| crystal | space group | theory | plasma frequency [eV] | rms Fermi velocity [×10⁵ m/s] | resistivity times mean free path [×10⁻¹⁶ Ω m²] | lowest plasma frequency [eV] | highest plasma frequency [eV] | resistivity times mean free path along best axis [×10⁻¹⁶ Ω m²] |
|---|---|---|---|---|---|---|---|---|
| intermetallic MgNi3In2 | P6/mmm | r²SCAN | 4.97 | 5.99 | 12.9 | 3.38 | 7.16 | 6.84 |
| intermetallic Ir3Ga | I4/mmm | r²SCAN | 3.27 | 3.48 | 19.1 | 2.33 | 3.65 | 15.8 |
| Y3Rh2Ga4 | C2/m | r²SCAN | 3.74 | 4.30 | 16.3 | 2.72 | 4.77 | 10.5 |
| La2Ni4CuAs3 (lanthanum nickel copper arsenide) | P-4m2 | r²SCAN | 3.16 | 3.70 | 19.4 | 1.77 | 3.66 | 14.5 |
| intermetallic YFe | Cmcm | r²SCAN | 2.33 | 2.46 | 23.7 | 1.96 | 2.87 | 15.5 |
| As16Te3 | R-3m | r2SCAN+rVV10 | 1.57 | 4.79 | 107 | 1.01 | 1.78 | 85.8 |
| MnNiAs2 (manganese nickel arsenide) | Pmn2_1 | r²SCAN | 3.56 | 4.20 | 17.3 | 3.13 | 4.11 | 12.8 |
| intermetallic SrIrAl5 | P4/mmm | r²SCAN | 4.55 | 7.44 | 18.3 | 3.52 | 4.98 | 15.1 |
| TaNi14Cu | P4/mmm | r²SCAN | 3.51 | 2.14 | 11.5 | 2.85 | 3.80 | 10.7 |
| Sr3ScSn2O9 (strontium scandium tin oxide) | P-3m1 | r²SCAN | 1.51 | 1.95 | 45.8 | 1.43 | 1.54 | 44.3 |
| Cs2TlCu2Cl6 (cesium thallium copper chloride) | C2/m | r2SCAN+U+rVV10 | 1.49 | 3.11 | 71.1 | 0.67 | 2.03 | 37.9 |
| intermetallic SrMg3Zn3 | P6_3/m | r²SCAN | 4.12 | 5.22 | 16.9 | 3.99 | 4.19 | 16.6 |